Calculated properties

| formula | system | theory | remark | result |
|---|---|---|---|---|
| O vacancy in a-InGaZnO4 (quench rate 270 K/ps) | sample-averaged | DFT-r2SCAN | a learned potential made the glass; not checked against measurements | effective long-range hopping barrier with the deepest site as energy zero, charge +2 1.40 eV |
| hydrogen interstitial defect in a-In-Zn-O, In/Zn = 1/3 | 153-atom model no. 7 | HISS | a learned potential made the glass; the activation energy is too high, to judge by measurements | effective long-range hopping barrier with the deepest site as energy zero, charge +1 1.60 eV |
| amorphous indium gallium zinc oxide (In:Ga:Zn = 3:1:2 in atomic ratio) with interstitial hydrogen | 168-atom model no. 1 | DFT-r2SCAN | a learned potential made the glass; the activation energy is too high, to judge by measurements | effective long-range hopping barrier with the deepest site as energy zero, charge +1 1.12 eV |
| interstitial H in amorphous Ga-Zn oxide (Ga:Zn = 5:1) | mean over samples | HISS | a learned potential made the glass; the activation energy is too high, to judge by measurements | effective long-range hopping barrier with the deepest site as energy zero, charge +1 1.54 eV |
| V_O in amorphous Ga-Zn-O (Ga:Zn = 2:1 at. ratio) | 168-atom model no. 2 | HISS | a learned potential made the glass; not checked against measurements | effective long-range hopping barrier with the deepest site as energy zero, charge +2 2.08 eV |
| an O vacancy in amorphous In-Ga-Zn oxide (In:Ga:Zn = 1:2:1) | 171-atom sample no. 4 | HSE06 (relaxed in HSE06) | a learned potential made the glass; not checked against measurements; corrected for the glass's own relaxation | effective long-range hopping barrier with the deepest site as energy zero, charge +2 1.86 eV |
| amorphous indium gallium zinc oxide (In:Ga:Zn = 3:1:1 in atomic ratio) with interstitial hydrogen | 168-atom model no. 8 | HSE06 (relaxed in HSE06) | a learned potential made the glass; the activation energy is too high, to judge by measurements | effective long-range hopping barrier with the deepest site as energy zero, charge +1 1.58 eV |